Relaxed structures from a DFT study of Zn on Al's site near the interface of amorphous Al2O3 on amorphous InGaZnO4

They can include metastable forms and reference structures, such as a clean host or a free molecule. Learned potentials proposed many of the starting structures, and made any amorphous part.

A periodic cell (Al51Ga20In20O158Zn21, net moment 1 μB), relaxed in r2SCAN:
270
Lattice="11 0 0 0 11 0 0 0 25.6374" pbc="T T T"
O 7.592 9.487 0.249
Ga 8.294 3.744 0.331
O 0.287 9.925 0.261
In 2.577 3.955 0.508
Zn 6.92 0.25 0.664
Zn 3.565 0.539 0.689
O 5.72 7.186 0.662
Ga 5.705 5.304 1.096
O 8.983 5.32 1.092
In 3.593 7.518 1.089
O 1.403 7.72 1.134
In 9.427 9.095 1.096
O 5.877 3.227 1.19
In 10.961 6.144 1.164
O 3.85 5.391 1.323
O 3.1 2.206 1.635
O 9.075 2.653 1.628
O 3.373 9.798 1.586
Zn 10.979 2.891 1.659
O 0.415 0.974 1.769
Zn 1.498 9.644 1.845
O 0.938 4.468 2.176
O 5.816 0.283 2.318
O 9.679 7.518 2.548
Ga 5.84 2.099 2.583
O 8.848 10.562 2.556
O 6.428 5.552 2.878
Zn 8.479 5.784 2.959
O 4.363 7.702 3.09
Ga 10.422 0.295 3.151
Ga 2.886 2.018 3.433
Zn 8.88 2.837 3.543
O 0.451 9.708 3.504
In 4.352 9.883 3.466
O 1.126 6.713 3.692
O 7.186 2.043 3.847
O 4.635 2.676 3.892
Zn 5.038 4.685 4.001
Ga 1.377 4.867 3.96
Ga 10.791 7.952 3.97
O 2.961 0.346 4.133
In 7.484 10.915 4.242
O 1.667 2.995 4.348
O 9.365 4.529 4.261
Zn 2.943 7.114 4.282
In 6.099 7.329 4.305
O 6.107 9.395 4.45
O 10.124 1.446 4.55
O 3.244 5.177 4.558
O 7.98 6.899 5.045
Zn 1.673 10.161 5.014
O 3.044 8.83 5.129
Ga 5.742 2.392 5.517
Zn 0.126 2.92 5.631
O 6.209 4.2 5.552
O 8.84 10.097 5.642
O 10.717 8.093 5.763
O 0.861 4.883 5.868
O 6.639 0.892 6.005
In 8.313 4.981 5.979
O 5.099 6.797 6.114
In 2.805 4.024 6.35
O 4.14 2.305 6.56
In 9.867 0.523 6.719
Zn 0.339 6.507 6.732
In 8.753 8.231 6.667
O 0.934 10.722 6.717
In 3.952 8.28 6.941
Zn 2.755 0.894 7.066
O 9.717 2.645 7.051
O 1.502 2.521 7.152
O 4.209 10.373 7.328
Zn 5.664 5.365 7.369
O 9.464 6.247 7.395
O 1.831 7.632 7.578
In 6.412 10.809 7.733
O 7.447 4.438 7.817
O 7.047 8.782 7.815
Ga 0.872 9.232 7.844
O 3.992 4.492 8.021
O 8.447 0.404 8.323
In 8.063 2.561 8.529
Ga 4.379 2.697 8.526
O 10.161 8.915 8.466
O 6.043 1.885 8.624
In 0.243 3.063 8.747
Zn 8.569 5.516 9.03
O 3.32 1.157 9.076
O 4.224 8.299 9.069
O 10.954 1.038 9.249
Ga 3.884 10.196 9.221
O 5.936 6.09 9.262
O 1.969 9.737 9.322
Zn 2.287 7.588 9.558
O 9.482 3.829 9.672
In 6.333 8.124 9.665
O 5.674 10.398 9.877
Zn 1.626 0.544 9.99
O 1.668 3.878 10.027
Ga 10.002 7.916 10.046
O 8.338 7.056 10.226
In 9.393 0.166 10.298
Ga 4.713 5.258 10.321
O 0.509 6.935 10.328
O 4.514 3.397 10.386
Zn 6.025 1.343 10.543
O 7.945 1.704 10.595
O 3.207 6.361 10.754
Ga 2.87 2.997 11.218
O 9.736 9.344 11.23
O 2.176 1.363 11.625
In 1.251 5.369 11.565
In 9.172 2.958 11.718
O 3.401 9.315 11.78
O 5.452 5.892 12.01
Zn 7.575 6.325 11.995
Ga 4.242 7.479 11.952
O 5.915 8.449 11.964
O 10.12 0.968 12.235
O 5.156 1.208 12.232
O 0.134 3.518 12.175
Zn 5.033 10.302 12.28
O 8.227 4.618 12.496
O 2.806 4.207 12.591
Ga 0.854 1.195 12.869
Ga 9.787 8.983 13.04
O 8.306 7.803 13.232
Ga 2.29 9.095 13.265
Zn 4.38 4.859 13.416
O 0.293 5.7 13.418
O 0.525 8.296 13.385
O 3.252 7.332 13.467
O 7.825 2.12 13.614
Ga 5.962 1.972 13.651
Ga 6.679 8.453 13.784
O 1.516 10.736 13.81
O 5.897 3.783 13.989
Zn 0.044 3.978 14.077
Al 7.726 4.047 14.093
O 6.248 10.207 14.061
O 0.52 2.139 14.406
O 9.518 10.06 14.511
Al 0.565 6.956 14.564
In 9.343 1.211 14.843
O 9.249 3.607 15.004
O 7.449 5.606 15.032
O 3.044 9.207 15.079
O 5.713 7.616 15.222
O 4.119 5.679 15.325
Al 3.594 7.486 15.291
O 5.339 1.458 15.362
O 1.921 6.693 15.61
O 10.169 7.265 15.577
Al 1.884 10.442 15.57
O 3.019 3.348 15.748
Al 6.197 10.938 15.673
Al 5.814 5.728 15.829
O 0.655 4.228 16.024
Al 2.437 5.01 16.044
Al 9.8 9.028 15.959
Al 1.311 2.474 16.102
Al 8.615 6.515 16.061
O 7.838 0.351 16.231
O 2.194 0.977 16.287
O 8.166 8.301 16.318
Al 4.573 2.761 16.375
O 0.421 9.697 16.355
O 10.504 1.871 16.673
Al 9.725 3.55 16.764
O 5.718 4.121 16.761
O 5.509 9.758 16.786
Al 6.506 8.246 16.933
O 8.898 5.164 17.213
O 3.902 7.661 17.26
O 8.021 2.818 17.371
O 6.648 6.418 17.365
Al 7.232 4.348 17.657
O 2.712 10.176 17.711
Al 7.877 1.142 17.823
O 2.484 5.212 17.815
Al 4.161 9.307 17.837
O 4.277 1.941 17.901
Al 2.613 1.054 18.139
O 1.541 2.602 18.06
Al 0.959 9.606 18.072
Al 2.705 6.87 18.334
O 10.313 3.551 18.549
O 1.359 7.96 18.529
O 6.449 0.516 18.648
Al 10.857 1.796 18.64
O 10.194 9.12 18.611
Al 1.146 4.311 18.673
O 6.735 8.516 18.712
O 0.858 0.225 18.838
O 9.287 0.824 18.824
O 0.12 5.772 18.912
Al 9.451 5.082 19.241
Al 7.195 6.809 19.168
O 8.936 6.863 19.341
Al 10.695 7.467 19.288
O 7.444 4.789 19.356
Al 5.097 1.527 19.462
O 4.532 9.346 19.63
Al 9.464 10.307 19.696
Al 6.359 9.975 19.804
O 3.33 0.91 19.881
O 3.434 6.741 19.941
O 5.979 2.817 20.446
O 1.881 4.252 20.358
O 5.926 6.413 20.358
O 0.442 1.936 20.453
O 7.97 10.167 20.529
Al 0.956 0.218 20.73
Al 4.818 7.779 20.748
Al 6.139 4.644 20.803
O 5.549 0.368 20.883
O 2.056 9.778 20.863
Al 3.744 10.497 20.945
O 9.758 4.739 20.966
O 0.108 7.497 21.018
Al 2.94 5.489 21.078
O 10.428 10.396 21.12
Al 1.296 3.006 21.493
O 6.173 8.792 21.472
O 4.372 4.589 21.646
Al 6.588 1.672 21.819
Al 0.05 5.802 21.837
Al 1.656 8.193 21.793
O 3.597 8.241 22.02
O 1.817 6.291 22.176
Al 7.574 9.616 22.157
O 8.258 2.351 22.256
O 7.182 4.872 22.312
Al 8.864 4.203 22.407
O 0.996 0.495 22.549
O 2.694 2.47 22.514
O 0.432 3.985 22.648
O 3.858 10.937 22.764
Al 4.142 3.387 22.931
Al 10.602 10.262 22.9
O 6.976 0.112 23.011
O 9.049 9.088 23.011
O 5.611 2.42 23.128
O 9.789 5.956 23.119
Al 2.468 0.867 23.324
O 0.763 8.877 23.295
O 5.023 6.442 23.612
Al 4.15 7.915 23.645
Al 6.578 5.769 23.727
Al 5.341 10.835 23.742
Al 9.279 7.478 23.789
Al 8.705 1.732 23.878
O 9.996 0.54 24.207
O 9.31 3.547 24.212
O 7.58 7.174 24.208
Al 0.097 3.941 24.345
O 5.371 9.131 24.262
O 4.065 3.491 24.698
O 2.836 8.062 24.775
O 2.15 0.545 24.985
Al 5.718 2.661 25.028
Al 1.052 8.408 25.029
O 6.695 4.608 25.104
O 5.193 0.825 25.219
O 7.503 1.956 25.185
O 1.005 5.156 25.215
Al 6.571 8.235 25.222
O 10.269 7.681 25.252
O 0.576 2.584 25.362
Al 0.447 0.754 25.531

A periodic cell (Al51Ga20In20O158Zn21, charge +1), relaxed in r2SCAN:
270
Lattice="11 0 0 0 11 0 0 0 25.6374" pbc="T T T"
O 7.568 9.477 0.232
O 0.281 9.915 0.242
Ga 8.301 3.748 0.303
In 2.575 3.95 0.483
Zn 6.949 0.252 0.687
Zn 3.549 0.541 0.682
O 5.702 7.184 0.663
In 9.409 9.092 1.045
Ga 5.694 5.299 1.069
O 8.968 5.322 1.097
In 3.578 7.511 1.089
O 1.391 7.716 1.147
O 5.84 3.23 1.173
In 10.943 6.143 1.163
O 3.839 5.38 1.331
O 3.083 2.208 1.647
O 9.084 2.659 1.605
Zn 10.987 2.902 1.627
O 3.334 9.824 1.614
O 0.411 0.978 1.737
Zn 1.458 9.644 1.843
O 0.92 4.481 2.19
O 5.815 0.286 2.367
O 8.772 10.614 2.45
O 9.626 7.549 2.539
Ga 5.768 2.121 2.567
O 6.395 5.566 2.862
Zn 8.442 5.821 2.943
Ga 10.347 0.319 3.061
O 4.29 7.714 3.098
Ga 2.824 2.035 3.437
Zn 8.821 2.897 3.487
O 0.378 9.746 3.494
In 4.252 9.898 3.504
O 1.036 6.743 3.725
O 7.132 2.11 3.822
O 4.576 2.701 3.889
Zn 4.97 4.71 3.937
Ga 1.335 4.904 3.964
Ga 10.711 8.002 3.971
In 7.346 10.931 4.112
O 2.894 0.388 4.197
O 9.349 4.55 4.27
Zn 2.857 7.151 4.274
In 6.02 7.338 4.287
O 1.641 3.036 4.385
O 10.094 1.485 4.465
O 5.995 9.407 4.506
O 3.199 5.221 4.553
O 7.915 6.915 4.995
Zn 1.567 10.206 5.032
O 2.935 8.862 5.132
Ga 5.713 2.448 5.485
O 6.141 4.264 5.524
O 8.733 10.062 5.453
Zn 0.072 3.013 5.593
O 10.64 8.163 5.776
O 0.84 4.937 5.904
In 8.243 5.011 5.949
O 6.612 0.939 5.957
O 5.047 6.853 6.132
In 2.794 4.066 6.344
In 9.733 0.556 6.428
O 4.141 2.356 6.585
In 8.647 8.248 6.578
Zn 0.284 6.575 6.722
O 0.803 10.796 6.73
In 3.874 8.33 6.926
O 9.689 2.646 6.979
Zn 2.739 0.957 7.055
O 1.495 2.568 7.182
O 4.146 10.434 7.293
Zn 5.606 5.404 7.357
O 9.389 6.32 7.375
O 1.738 7.735 7.61
In 6.345 10.838 7.655
O 7.394 4.452 7.782
O 7.055 8.838 7.824
Ga 0.813 9.347 7.904
O 3.941 4.529 8.046
O 8.429 0.445 8.113
In 8.026 2.569 8.485
Ga 4.378 2.735 8.558
O 6.039 1.908 8.685
In 0.13 3.024 8.655
O 10.127 9.086 8.653
Zn 8.488 5.569 8.998
O 4.196 8.374 9.046
O 3.3 1.212 9.099
O 5.956 6.144 9.247
Ga 3.871 10.282 9.197
O 1.958 9.849 9.345
O 10.91 1.196 9.628
O 9.406 3.835 9.578
Zn 2.306 7.697 9.565
In 6.318 8.182 9.677
O 5.694 10.423 9.799
In 9.342 10.926 9.946
Zn 1.642 0.623 10.115
Ga 10.042 7.936 10.168
O 1.438 3.675 10.265
O 8.385 7.072 10.26
O 4.454 3.477 10.392
Ga 4.77 5.312 10.354
O 0.605 7.053 10.43
Zn 6.163 1.254 10.585
O 8.1 1.544 10.565
O 3.273 6.447 10.744
O 9.788 9.423 11.316
Ga 2.969 2.99 11.404
O 0.475 3.876 11.403
In 9.389 2.897 11.591
O 2.248 1.374 11.763
In 1.496 5.756 11.868
O 5.927 8.538 11.938
O 3.394 9.346 11.865
O 5.542 5.954 12.006
Zn 7.697 6.253 12.027
Ga 4.298 7.554 11.976
O 5.149 1.27 12.206
O 8.395 4.512 12.448
Zn 4.982 10.366 12.41
O 2.904 4.331 12.611
O 10.22 1.323 12.747
Ga 1.031 1.236 13.129
Ga 9.811 8.969 13.106
O 8.328 7.786 13.207
Ga 2.275 9.089 13.332
O 3.23 7.239 13.429
O 0.548 8.252 13.421
Zn 4.464 4.97 13.458
O 0.244 5.689 13.494
Ga 5.923 2.025 13.669
O 7.751 2.108 13.659
Ga 6.716 8.46 13.768
O 5.941 3.846 13.957
O 6.236 10.21 14.05
O 1.529 10.702 13.954
Al 7.801 3.987 14.053
Zn 0.035 4.036 14.267
O 1.121 2.524 14.351
O 9.537 10.014 14.567
Al 0.551 6.938 14.653
In 9.298 1.177 14.795
O 9.304 3.538 15.003
O 7.533 5.576 14.991
O 3.112 9.156 15.071
O 5.748 7.602 15.176
Al 3.646 7.45 15.307
O 5.325 1.458 15.363
O 4.182 5.68 15.364
O 1.963 6.666 15.621
O 10.18 7.24 15.675
Al 1.992 10.392 15.707
Al 6.194 10.939 15.667
Al 5.9 5.674 15.803
O 3.108 3.389 15.872
Al 9.827 9.015 16.044
Al 1.436 2.49 16.128
Al 2.49 5.015 16.131
Al 8.601 6.494 16.134
O 7.835 0.306 16.219
O 2.304 0.975 16.318
O 0.698 4.237 16.303
O 8.176 8.307 16.318
Al 4.625 2.743 16.44
O 0.481 9.641 16.384
O 10.599 1.821 16.541
Al 9.811 3.487 16.771
O 5.801 4.085 16.752
O 5.518 9.748 16.773
Al 6.521 8.241 16.918
O 8.92 5.083 17.215
O 6.731 6.416 17.307
O 3.958 7.639 17.279
O 8.085 2.728 17.357
Al 7.3 4.24 17.662
O 2.738 10.115 17.665
Al 7.912 1.066 17.819
O 4.338 1.911 17.947
O 2.578 5.214 17.887
Al 4.208 9.283 17.861
O 1.581 2.54 18.107
Al 0.986 9.551 18.101
Al 2.662 1.026 18.168
Al 2.77 6.866 18.38
O 10.321 3.463 18.565
Al 1.153 4.291 18.581
O 1.394 7.917 18.564
O 10.206 9.063 18.582
O 6.488 0.465 18.668
Al 10.913 1.741 18.664
O 6.739 8.484 18.704
O 9.349 0.746 18.778
O 0.907 0.169 18.853
O 0.113 5.725 18.863
Al 7.209 6.771 19.145
Al 9.468 5.025 19.228
O 7.452 4.738 19.343
O 8.946 6.816 19.316
Al 10.709 7.406 19.273
Al 5.137 1.473 19.495
O 4.557 9.313 19.646
Al 9.489 10.248 19.689
Al 6.388 9.932 19.819
O 3.371 0.841 19.893
O 3.468 6.736 19.989
O 1.858 4.246 20.335
O 5.951 6.377 20.344
O 0.456 1.877 20.473
O 6.001 2.778 20.462
O 8.001 10.13 20.535
Al 0.977 0.168 20.745
Al 6.152 4.609 20.792
Al 4.853 7.742 20.776
O 5.588 0.323 20.909
O 2.068 9.731 20.863
O 9.766 4.709 20.96
O 0.119 7.443 21.004
Al 3.762 10.43 20.976
Al 2.944 5.45 21.069
O 10.452 10.335 21.113
Al 1.3 2.995 21.465
O 6.209 8.753 21.483
O 4.382 4.554 21.633
Al 6.606 1.642 21.83
Al 0.069 5.762 21.829
Al 1.667 8.151 21.787
O 3.623 8.259 22.027
O 1.841 6.268 22.182
Al 7.595 9.597 22.168
O 8.268 2.329 22.259
O 7.187 4.845 22.306
Al 8.867 4.177 22.398
O 2.693 2.442 22.493
O 1.006 0.435 22.563
O 0.449 3.969 22.64
O 3.873 10.926 22.779
Al 4.144 3.351 22.913
Al 10.613 10.22 22.898
O 7.005 0.093 23.037
O 9.065 9.063 23.023
O 5.612 2.38 23.136
O 9.805 5.922 23.119
Al 2.474 0.849 23.317
O 0.765 8.827 23.29
O 5.029 6.438 23.604
Al 6.581 5.754 23.709
Al 4.151 7.91 23.651
Al 9.288 7.445 23.78
Al 5.356 10.829 23.759
Al 8.7 1.704 23.878
O 9.999 0.524 24.206
O 9.314 3.532 24.21
O 7.585 7.154 24.206
Al 0.098 3.946 24.33
O 5.367 9.122 24.264
O 4.06 3.474 24.682
O 2.837 8.048 24.786
O 2.152 0.542 24.98
Al 5.714 2.643 25.023
Al 1.052 8.387 25.025
O 6.694 4.603 25.098
O 5.202 0.809 25.25
O 7.502 1.952 25.191
O 0.997 5.156 25.22
Al 6.562 8.215 25.209
O 0.591 2.588 25.345
O 10.269 7.658 25.25
Al 0.444 0.751 25.501

A periodic cell (Al51Ga20In20O158Zn21, charge +1), relaxed in r2SCAN:
270
Lattice="11 0 0 0 11 0 0 0 25.6374" pbc="T T T"
Ga 8.29 3.75 0.333
O 7.592 9.492 0.253
O 0.283 9.931 0.261
In 2.578 3.969 0.511
O 5.716 7.184 0.644
Zn 6.929 0.259 0.67
Zn 3.557 0.555 0.696
Ga 5.707 5.31 1.098
O 8.984 5.326 1.089
In 3.596 7.528 1.085
O 1.405 7.729 1.132
In 9.427 9.102 1.102
O 5.886 3.239 1.191
In 10.961 6.153 1.166
O 3.853 5.401 1.33
O 3.098 2.222 1.638
O 9.079 2.661 1.627
O 3.378 9.812 1.592
Zn 10.984 2.899 1.657
O 0.42 0.982 1.772
Zn 1.502 9.653 1.839
O 0.94 4.476 2.178
O 5.845 0.296 2.34
Ga 5.861 2.116 2.587
O 9.675 7.527 2.558
O 8.852 10.581 2.55
O 6.442 5.564 2.879
Zn 8.49 5.787 2.959
O 4.388 7.714 3.077
Ga 10.424 0.309 3.153
Ga 2.9 2.041 3.436
Zn 8.893 2.86 3.539
O 0.45 9.72 3.497
In 4.372 9.894 3.464
O 1.128 6.733 3.685
O 7.202 2.074 3.855
O 4.649 2.705 3.885
Zn 5.051 4.706 4.003
Ga 1.39 4.888 3.951
Ga 10.793 7.968 3.974
O 2.995 0.374 4.145
Zn 2.951 7.134 4.247
In 7.483 10.928 4.227
O 9.381 4.546 4.27
In 6.117 7.334 4.306
O 1.69 3.019 4.366
O 6.12 9.396 4.464
O 10.15 1.475 4.552
O 3.257 5.204 4.552
Zn 1.691 10.177 4.975
O 7.99 6.903 5.078
O 3.056 8.844 5.101
Ga 5.741 2.413 5.507
Zn 0.13 2.979 5.631
O 6.215 4.219 5.574
O 8.86 10.125 5.622
O 10.722 8.116 5.773
O 0.87 4.917 5.855
O 6.599 0.89 5.971
In 8.342 4.981 6.002
O 5.115 6.804 6.115
In 2.815 4.064 6.341
O 4.131 2.334 6.547
In 9.897 0.577 6.675
Zn 0.345 6.525 6.732
In 8.756 8.256 6.652
O 0.967 10.75 6.676
In 3.954 8.287 6.91
Zn 2.75 0.919 7.01
O 9.703 2.72 7.04
O 1.507 2.591 7.184
O 4.219 10.378 7.302
Zn 5.673 5.361 7.356
O 9.487 6.261 7.434
O 1.839 7.659 7.547
In 6.386 10.812 7.693
O 7.467 4.432 7.838
O 7.075 8.804 7.836
Ga 0.872 9.255 7.797
O 3.985 4.507 8.044
O 8.413 0.425 8.221
In 8.056 2.552 8.54
Ga 4.36 2.7 8.512
O 10.163 8.975 8.474
O 6.026 1.896 8.618
In 0.211 3.091 8.746
O 3.306 1.164 9.027
O 4.233 8.308 9.043
O 10.927 1.015 9.06
Zn 8.594 5.472 9.051
Ga 3.874 10.211 9.187
O 5.944 6.082 9.253
O 1.97 9.76 9.288
Zn 2.32 7.646 9.523
In 6.339 8.108 9.649
O 9.478 3.77 9.781
Zn 1.588 0.599 9.865
O 5.647 10.4 9.886
Ga 10.015 7.872 10
In 9.392 0.042 10.094
O 8.36 7 10.232
O 1.46 3.832 10.259
Ga 4.731 5.232 10.296
O 0.564 6.966 10.27
O 4.442 3.388 10.39
Zn 6.024 1.333 10.519
O 7.951 1.604 10.563
O 3.247 6.375 10.719
O 9.651 9.277 11.17
Ga 2.827 2.979 11.27
O 2.167 1.306 11.564
In 1.407 5.511 11.567
In 9.169 2.776 11.774
O 3.412 9.29 11.759
O 10.199 0.81 11.938
Ga 4.278 7.468 11.938
O 5.93 8.441 11.95
O 5.479 5.864 11.999
Zn 7.652 6.267 11.998
O 5.145 1.194 12.208
Zn 5.061 10.288 12.172
O 8.351 4.557 12.535
O 2.795 4.213 12.623
Ga 0.841 0.897 12.734
O 0.028 3.066 13
Ga 9.75 8.985 12.973
O 0.238 5.818 13.233
O 8.3 7.781 13.232
O 0.532 8.401 13.342
Ga 2.344 9.095 13.264
Zn 4.404 4.846 13.402
O 3.249 7.302 13.433
Ga 5.965 1.91 13.633
O 7.848 2.054 13.578
Ga 6.674 8.449 13.77
O 5.903 3.728 13.942
O 1.613 10.73 13.862
O 0.236 2.053 14.097
Al 7.683 4.033 14.089
O 6.261 10.207 14.058
Zn 10.64 4.437 14.314
Al 0.577 7.015 14.439
O 9.507 10.059 14.467
In 9.258 1.17 14.918
O 7.425 5.609 15.007
O 9.11 3.579 15.109
O 3.077 9.175 15.074
O 5.712 7.614 15.219
O 4.119 5.664 15.311
Al 3.596 7.46 15.274
O 5.33 1.448 15.355
O 1.895 6.676 15.521
O 10.158 7.218 15.479
Al 1.935 10.402 15.642
Al 6.164 10.918 15.673
O 2.999 3.349 15.758
Al 5.807 5.743 15.838
Al 9.81 8.988 15.883
O 0.642 4.221 16.013
Al 2.412 5.019 16.016
Al 8.601 6.499 16.055
Al 1.312 2.535 16.179
O 7.8 0.333 16.264
O 2.125 1.006 16.253
O 8.19 8.284 16.32
O 0.408 9.659 16.341
Al 4.561 2.755 16.372
O 10.52 1.881 16.606
O 5.715 4.114 16.742
Al 9.65 3.502 16.836
O 5.495 9.739 16.788
Al 6.522 8.248 16.939
O 8.872 5.15 17.222
O 3.877 7.638 17.248
O 7.988 2.791 17.435
O 6.644 6.417 17.363
O 2.689 10.168 17.61
Al 7.203 4.34 17.677
O 2.455 5.218 17.791
Al 4.138 9.285 17.826
Al 7.843 1.113 17.867
O 4.255 1.925 17.89
Al 2.592 1.043 18.135
O 1.524 2.608 18.073
Al 0.92 9.586 18.071
Al 2.698 6.859 18.345
O 1.354 7.952 18.529
O 10.289 3.523 18.567
O 10.194 9.11 18.645
O 6.413 0.492 18.659
Al 10.859 1.784 18.687
Al 1.133 4.324 18.681
O 6.74 8.514 18.712
O 0.872 0.22 18.824
O 9.297 0.801 18.806
O 0.09 5.762 18.897
Al 7.186 6.809 19.183
Al 9.429 5.077 19.267
Al 10.685 7.456 19.305
O 7.433 4.785 19.368
O 8.924 6.857 19.361
Al 5.07 1.51 19.47
O 4.507 9.328 19.612
Al 9.449 10.293 19.713
Al 6.338 9.957 19.819
O 3.311 0.877 19.864
O 3.421 6.727 19.948
O 5.963 2.802 20.44
O 1.866 4.253 20.359
O 5.907 6.402 20.353
O 0.446 1.923 20.46
O 7.951 10.185 20.537
Al 0.958 0.203 20.742
Al 4.803 7.766 20.75
Al 6.121 4.634 20.813
O 5.519 0.353 20.888
O 2.042 9.762 20.855
O 9.757 4.726 20.98
O 0.108 7.475 21.025
Al 3.733 10.473 20.959
Al 2.932 5.482 21.093
O 10.421 10.399 21.125
O 6.167 8.787 21.449
Al 1.293 3.003 21.502
O 4.362 4.574 21.644
Al 6.576 1.659 21.825
Al 1.648 8.185 21.804
Al 0.051 5.79 21.862
O 3.593 8.258 22.015
O 1.821 6.29 22.194
Al 7.559 9.613 22.163
O 8.246 2.347 22.256
O 7.17 4.871 22.311
Al 8.846 4.201 22.416
O 2.693 2.463 22.51
O 0.996 0.488 22.551
O 0.443 3.991 22.656
O 3.846 10.931 22.774
Al 4.136 3.382 22.939
Al 10.592 10.262 22.909
O 6.958 0.108 23.008
O 9.04 9.088 23.008
O 5.603 2.413 23.131
O 9.781 5.953 23.128
Al 2.462 0.866 23.332
O 0.753 8.875 23.295
O 5.013 6.445 23.58
Al 4.148 7.922 23.643
Al 6.567 5.775 23.726
Al 9.274 7.479 23.794
Al 5.33 10.841 23.756
Al 8.704 1.737 23.88
O 9.991 0.541 24.206
O 9.307 3.548 24.207
O 7.572 7.18 24.201
O 5.374 9.132 24.255
Al 0.092 3.947 24.351
O 4.062 3.494 24.701
O 2.835 8.072 24.771
O 2.145 0.551 24.992
Al 5.718 2.667 25.032
Al 1.049 8.413 25.031
O 6.691 4.612 25.099
O 5.191 0.83 25.233
O 7.502 1.959 25.186
O 1.002 5.162 25.218
Al 6.574 8.243 25.222
O 10.265 7.687 25.255
O 0.568 2.587 25.362
Al 0.442 0.76 25.537
